First-principles data

HF adsorbed on α-quartz SiO2(0001) with 9.7 F per nm², coverage 0.70 per nm², intact
functional: rev-vdW-DF2//r2SCAN+rVV10
remark: not checked against measurements
adsorption energy E<sub>ads</sub> (negative = exothermic): -0.22 eV

In(acac)3 adsorbed on α-Al<sub>2</sub>O<sub>3</sub>(0001), hydroxylated to 15.3 bridging OH per nm², molecular adsorbate, areal density 0.73 nm⁻²
functional: rev-vdW-DF2//r2SCAN+rVV10
remark: not checked against measurements
adsorption energy E<sub>ads</sub> (negative = exothermic): -1.63 eV

GeCl4 adsorbed on Si(100)-(2×1), with one H on each dimer atom, coverage 0.85 per nm², intact
functional: rev-vdW-DF2//r2SCAN+rVV10
remark: not checked against measurements; at best metastable, as a reacted form is lower in r2SCAN+rVV10
adsorption energy E<sub>ads</sub> (negative = exothermic): -0.32 eV